DFT results

C12H36AlCl3O6S6 (R-3) was studied in HSE06, where its calculated VBM–CBM gap equals 5.47 eV.
TaWMo (P3m1) was studied in r²SCAN, where its ρλ along the worst axis equals 9.38 ×10⁻¹⁶ Ω m².
Cu3SeS2 (Cmcm) was studied in r²SCAN, where its unscreened plasma energy of the conduction electrons equals 3.40 eV, its minimum principal-axis bare plasma energy ħω_p,min equals 1.23 eV, its first (lowest) plasmon energy equals 1.81 eV, its width Δ(ħω) of the transparency band above the plasmon equals 0.36 eV, its solar-weighted absorptance of an optically thick sample equals 60 % and its daylight transmittance of a 10 nm film equals 64 %.
Ba3Au4In4 (Immm) was studied in r²SCAN, where its average volume per atom equals 27.4 A^3/atom.
RbNpO4 (P2_1/c) was studied in r²SCAN, where its Rb-site V_zz equals -4.60 ×10²¹ V/m², its η of the EFG at Rb equals 0.50, its unsigned quadrupole coupling constant (QCC) of Rb equals 14.9 MHz, its Rb NQR frequency ν_NQR (highest line) equals 7.73 MHz, its Np-site V_zz equals 82.2 ×10²¹ V/m² and its η of the EFG at Np equals 0.49.
Sc6Sb3AsSe2 (C2/m) was studied in r²SCAN, where its ΔE_f equals -1.44 eV per atom.
Within r2SCAN+rVV10, Tb3NTe3 (P2_1/c) is found to have a N-site V_zz of 0.89 ×10²¹ V/m², a η of the EFG at N of 0.35, an unsigned quadrupole coupling constant (QCC) of N of 0.439 MHz and a N NQR frequency ν_NQR (highest line) of 0.368 MHz.
Sr2MgAl3 (R-3m) was studied in r²SCAN, where its width of the hyperbolic frequency range equals 0.00 eV and its average interband ε₂ between 800 and 2500 nm equals 30.